Computed values

1. the aqueous cleavage of the Si-O bond of Si(CH2CH2CF3)(OH)2-OSiH3 (a cluster model of a low-k film or a silane's monolayer) by water (helped by H3PO4), 3 further explicit waters, etchant at 1 mol/L, associative path: PBE0-D3(BJ)/SMD//B3LYP-D4 (remark: this method missed its lab check) Gibbs energy of activation at 25 °C taken as the largest increase from the reactants or any preceding minimum 91.3 kJ/mol, per-bond log10 TST rate (rate in s⁻¹) for 1 M etchant at T = 25 °C -3.2
2. In-N bond breaking by F⁻(aq) in InN modeled as an In(OH)<sub>2</sub>(H<sub>2</sub>O)-NHIn(OH)<sub>2</sub>(H<sub>2</sub>O) cluster, pathway with the entering group first bound to the metal, at 1 M etchant with 3 more explicit waters: LC-ωPBE-D3(BJ)/SMD//B3LYP-D4 (remark: this method missed its lab check; the metal has fewer neighbors than in many solids, so may react far more easily than its film; the metal may hold too few waters; ωB97M-V's barriers on metals are below measured ones; forms with a further bridge, which can be much lower, were left out) Gibbs energy of activation at 25 °C taken as the largest increase from the reactants or any preceding minimum 66.0 kJ/mol, per-bond log10 TST rate (rate in s⁻¹) for 1 M etchant at T = 25 °C 1.2
3. aqueous cleavage of the Ge-Ge bond of GeH2-Ge on an edge of a ten-atom cage cut from germanium and capped with H, as on a (100) face (a cluster model of germanium) by water, extra explicit H2O: 3, medium: pure water, mechanism: direct with no adduct, not the lowest path found: r2SCAN-D4/SMD//B3LYP-D4 (remark: this method missed its lab check; rough, as a constrained structure stands in for a saddle; ωB97M-V's barriers for Ge and SiGe are far above those from measured etch rates) Gibbs energy of activation at 25 °C taken as the largest increase from the reactants or any preceding minimum 163.7 kJ/mol
4. HF<sub>2</sub>⁻-induced splitting of the Sn–N bond in the oxidized tin nitride surface model SnF<sub>3</sub>-NHSn(OH)<sub>3</sub> under aqueous conditions, with 3 more explicit water molecules and 1 mol dm⁻³ etchant, entering group attaches to the metal first, not the most favourable route found: ωB97M-V/SMD//B3LYP-D4 (remark: this method missed its lab check; the metal has fewer neighbors than in many solids, so may react far more easily than its film; the metal may hold too few waters; ωB97M-V's barriers on metals are below measured ones; forms with a further bridge, which can be much lower, were left out) Gibbs energy of activation at 25 °C taken as the largest increase from the reactants or any preceding minimum 118.9 kJ/mol
5. the aqueous cleavage of the Si-C bond of Si(OH)3-CH3 (a cluster model of a low-k organosilicate) by HF, 2 further explicit waters, etchant at 1 mol/L, an alternative to the lowest path found, associative path: ωB97M-V/SMD//B3LYP-D4 (remark: this method missed its lab check) Gibbs energy of activation at 25 °C taken as the largest increase from the reactants or any preceding minimum 174.0 kJ/mol
6. NH<sub>3</sub>-assisted hydrolysis of the Si–N bond in the silicon nitride cluster model Si(NHSiH<sub>3</sub>)(OH)<sub>2</sub>-NHSiH<sub>3</sub> in aqueous solution, 3 extra explicit H2O, [etchant] = 1 M, associative pathway: ωB97M-V/SMD//B3LYP-D4 (remark: this method missed its lab check; ωB97M-V's Si-N barriers are far below those from measured etch rates) Gibbs energy of activation at 25 °C taken as the largest increase from the reactants or any preceding minimum 68.5 kJ/mol, per-bond log10 TST rate (rate in s⁻¹) for 1 M etchant at T = 25 °C 0.8, log10 of the dilute-limit bimolecular TST rate constant per bond in M⁻¹ s⁻¹ at 25 °C 0.8
7. In–O bond cleavage in InCl<sub>2</sub>(H<sub>2</sub>O)-OIn(OH)<sub>2</sub>(H<sub>2</sub>O) (a cluster model of In<sub>2</sub>O<sub>3</sub>) by H<sub>3</sub>PO<sub>4</sub> in aqueous solution, pathway with the entering group first bound to the metal, at 1 M etchant with 3 more explicit waters: LC-ωPBE-D3(BJ)/SMD//B3LYP-D4 (remark: this method missed its lab check; the metal has fewer neighbors than in many solids, so may react far more easily than its film; the metal may hold too few waters; ωB97M-V's barriers on metals are below measured ones; forms with a further bridge, which can be much lower, were left out) Gibbs energy of activation at 25 °C taken as the largest increase from the reactants or any preceding minimum 32.4 kJ/mol, per-bond log10 TST rate (rate in s⁻¹) for 1 M etchant at T = 25 °C 7.1
8. the aqueous cleavage of the Al-P bond of AlCl2(H2O)-PH2 (a cluster model of AlP) by H3PO4, 3 further explicit waters, etchant at 1 mol/L, an alternative to the lowest path found, a path on which the metal first binds the new group: ωB97M-V/SMD//B3LYP-D4 (remark: this method missed its lab check; rough, as a constrained structure stands in for a saddle; the metal has fewer neighbors than in many solids, so may react far more easily than its film; the metal may hold too few waters; ωB97M-V's barriers on metals are below measured ones) Gibbs energy of activation at 25 °C taken as the largest increase from the reactants or any preceding minimum 51.6 kJ/mol
9. aqueous-phase reaction of OH⁻ with Si(SiH<sub>3</sub>)(OH)<sub>2</sub>-SiH<sub>3</sub> (Si cluster model) that breaks the Si-Si bond, 4 extra explicit H2O, [etchant] = 1 M, associative pathway: r2SCAN-D4/SMD//B3LYP-D4 (remark: this method missed its lab check) Gibbs energy of activation at 25 °C taken as the largest increase from the reactants or any preceding minimum 59.1 kJ/mol, per-bond log10 TST rate (rate in s⁻¹) for 1 M etchant at T = 25 °C 2.4
10. the aqueous cleavage of the Zn-S bond of Zn(OH)(H2O)2-SH (a cluster model of ZnS) by H3PO4, 3 further explicit waters, etchant at 1 mol/L, a second alternative to the lowest path found, a path on which the metal first binds the new group: ωB97M-V/SMD//B3LYP-D4 (remark: this method missed its lab check; the metal has fewer neighbors than in many solids, so may react far more easily than its film; the metal may hold too few waters; ωB97M-V's barriers on metals are below measured ones) Gibbs energy of activation at 25 °C taken as the largest increase from the reactants or any preceding minimum 68.4 kJ/mol
11. neutral aqueous hydrolysis of In(OH)<sub>2</sub>(H<sub>2</sub>O)–AsH<sub>2</sub> (a cluster mimicking InAs) at the In–As bond, hydrolysis pathway, in pure water, 6 extra water molecules treated explicitly: LC-ωPBE-D3(BJ)/SMD//B3LYP-D4 (remark: this method missed its lab check; the metal has fewer neighbors than in many solids, so may react far more easily than its film; the metal may hold too few waters; ωB97M-V's barriers on metals are below measured ones) Gibbs energy of activation at 25 °C taken as the largest increase from the reactants or any preceding minimum 84.7 kJ/mol, log10(k<sub>Eyring</sub>/s⁻¹) per bond at 25 °C in pure water -2.1
12. oxidation of the Ge-Ge bond of cluster-model germanium, GeH(GeH<sub>3</sub>)(OH)-GeH<sub>3</sub>, by H<sub>2</sub>O<sub>2</sub> with added NH<sub>3</sub> in water, +3 explicit H2O, [etchant] = 1 mol/L, preassociated, alternative to the lowest path, stepwise oxidation: PBE0-D3(BJ)/SMD//B3LYP-D4 (remark: this method missed its lab check; ωB97M-V's barriers for Ge and SiGe are far above those from measured etch rates) Gibbs energy of activation at 25 °C taken as the largest increase from the reactants or any preceding minimum 99.2 kJ/mol
13. neutral aqueous hydrolysis of Si(OH)<sub>2</sub>F–OSi(OH)<sub>3</sub> (a cluster mimicking SiO<sub>2</sub>) at the Si–O bond, 1 further explicit water, in pure water, associative path: PBE0-D3(BJ)/SMD//B3LYP-D4 (remark: this method missed its lab check) Gibbs energy of activation at 25 °C taken as the largest increase from the reactants or any preceding minimum 75.9 kJ/mol, log10(k<sub>Eyring</sub>/s⁻¹) per bond at 25 °C in pure water -0.5
14. H<sub>3</sub>O⁺-mediated Ge–Se bond hydrolysis in GeH<sub>2</sub>(OH)–SeGeH<sub>3</sub> (GeSe cluster model) in aqueous solution, 3 additional explicit water molecules, 1 M etchant, associative pathway, not the lowest path found: LC-ωPBE-D3(BJ)/SMD//B3LYP-D4 (remark: this method missed its lab check; a structure keeps a stray imaginary mode; probably too high, as the hydronium must stay beside the bond) Gibbs energy of activation at 25 °C taken as the largest increase from the reactants or any preceding minimum 102.7 kJ/mol
15. the aqueous cleavage of the Ge-O bond of Ge(GeH3)(OH)2-OGeH3 (a cluster model of germanium's native oxide) by acid hydrolysis with H3O⁺, 3 further explicit waters, etchant at 1 mol/L, associative path: ωB97M-V/C-PCM//B3LYP-D4 (remark: this method missed its lab check; probably too high, as the hydronium must stay beside the bond) Gibbs energy of activation at 25 °C taken as the largest increase from the reactants or any preceding minimum 43.8 kJ/mol, per-bond log10 TST rate (rate in s⁻¹) for 1 M etchant at T = 25 °C 5.1
16. aqueous Ge–O bond-breaking reaction between H2O and Ge(OH)<sub>3</sub>-OSiH<sub>3</sub> (a molecular model of the oxide of SiGe), +6 explicit H2O, pure H2O, associative: r2SCAN-D4/SMD//B3LYP-D4 (remark: this method missed its lab check) Gibbs energy of activation at 25 °C taken as the largest increase from the reactants or any preceding minimum 34.6 kJ/mol, log10(k<sub>Eyring</sub>/s⁻¹) per bond at 25 °C in pure water 6.7
17. the aqueous cleavage of the Al-O bond of Al(OH)2(H2O)-OSi(OH)3 (a cluster model of a silicate of Al) by H2PO4⁻, 3 further explicit waters, etchant at 1 mol/L, an alternative to the lowest path found, a path on which the metal first binds the new group: ωB97M-V/C-PCM//B3LYP-D4 (remark: this method missed its lab check; the metal has fewer neighbors than in many solids, so may react far more easily than its film; the metal may hold too few waters; ωB97M-V's barriers on metals are below measured ones; forms with a further bridge, which can be much lower, were left out) Gibbs energy of activation at 25 °C taken as the largest increase from the reactants or any preceding minimum 56.0 kJ/mol
18. Hf–N bond scission in HfF<sub>3</sub>-NHHf(OH)<sub>3</sub> (oxidized Hf nitride surface cluster) by aqueous HF in the presence of H<sub>3</sub>O⁺, route starting with metal binding of the new group, in 1 M pre-associated etchant with 3 extra explicit solvent waters: PBE0-D3(BJ)/SMD//B3LYP-D4 (remark: this method missed its lab check; the metal has fewer neighbors than in many solids, so may react far more easily than its film; the metal may hold too few waters; ωB97M-V's barriers on metals are below measured ones; forms with a further bridge, which can be much lower, were left out) Gibbs energy of activation at 25 °C taken as the largest increase from the reactants or any preceding minimum 54.6 kJ/mol, lg(k/s⁻¹) per bond from Eyring theory at 25 °C and c(preassociated etchant) = 1 mol/L 3.2
19. HF-induced splitting of HfF<sub>3</sub>-OHf(OH)<sub>3</sub> (HfO<sub>2</sub> model cluster) at its Hf–O bond with H<sub>3</sub>O⁺ as co-reactant under aqueous conditions, 3 extra explicit H2O, [etchant] = 1 M (pre-associated), not the lowest path found, metal first coordinates the incoming group: ωB97M-V/C-PCM//B3LYP-D4 (remark: this method missed its lab check; a structure keeps a stray imaginary mode; the metal has fewer neighbors than in many solids, so may react far more easily than its film; the metal may hold too few waters; ωB97M-V's barriers on metals are below measured ones; forms with a further bridge, which can be much lower, were left out) Gibbs energy of activation at 25 °C taken as the largest increase from the reactants or any preceding minimum 63.9 kJ/mol
20. the aqueous cleavage of the Ge-Ge bond of Ge(OH)2F-GeH3 (a cluster model of germanium) by HF2⁻, 3 further explicit waters, etchant at 1 mol/L, an alternative to the lowest path found, associative path: ωB97M-V/SMD//B3LYP-D4 (remark: this method missed its lab check; the vibrations don't confirm a saddle; ωB97M-V's barriers for Ge and SiGe are far above those from measured etch rates) Gibbs energy of activation at 25 °C taken as the largest increase from the reactants or any preceding minimum 141.4 kJ/mol
21. wet-etch step in which aqueous HF<sub>2</sub>⁻ breaks the Ge-O bond of the SiGe cluster model Ge(SiH<sub>3</sub>)<sub>3</sub>-OH, 3 extra explicit H2O, [etchant] = 1 M, associative pathway: r2SCAN-D4/SMD//B3LYP-D4 (remark: this method missed its lab check) Gibbs energy of activation at 25 °C taken as the largest increase from the reactants or any preceding minimum 40.9 kJ/mol, per-bond log10 TST rate (rate in s⁻¹) for 1 M etchant at T = 25 °C 5.6
22. wet-etch step in which aqueous OH⁻ breaks the In-N bond of the InN cluster model InCl<sub>2</sub>(H<sub>2</sub>O)-NHIn(OH)<sub>2</sub>(H<sub>2</sub>O), 3 more waters included explicitly, 1 mol dm⁻³ etchant, proceeds by hydrolysis: ωB97M-V/C-PCM//B3LYP-D4 (remark: this method missed its lab check; the metal has fewer neighbors than in many solids, so may react far more easily than its film; the metal may hold too few waters; ωB97M-V's barriers on metals are below measured ones; forms with a further bridge, which can be much lower, were left out) Gibbs energy of activation at 25 °C taken as the largest increase from the reactants or any preceding minimum 59.1 kJ/mol, per-bond log10 TST rate (rate in s⁻¹) for 1 M etchant at T = 25 °C 2.4
23. aqueous cleavage of the Si-C bond of Si(OH)-CH2 at a corner of the cage Si4(CH2)6, whose other corners bear H (a cluster model of SiC) by water, 3 further explicit waters, in pure water, a second alternative to the lowest path found, direct path with no adduct: r2SCAN-D4/SMD//B3LYP-D4 (remark: this method missed its lab check) Gibbs energy of activation at 25 °C taken as the largest increase from the reactants or any preceding minimum 190.7 kJ/mol
24. Ge–O bond breaking by HF(aq) in the oxide of SiGe modeled as a Ge(OH)F<sub>2</sub>-OSiH<sub>3</sub> cluster, 3 extra explicit H2O, [etchant] = 1 M, associative pathway: ωB97M-V/C-PCM//B3LYP-D4 (remark: this method missed its lab check; another path, with a much lower barrier, may be taken instead) Gibbs energy of activation at 25 °C taken as the largest increase from the reactants or any preceding minimum 38.7 kJ/mol, per-bond log10 TST rate (rate in s⁻¹) for 1 M etchant at T = 25 °C 6.0